{"formula": "VRuIrPt", "sg": "Pmmm", "xc": "vdW-DF2", "formation enthalpy [eV/atom]": -0.35}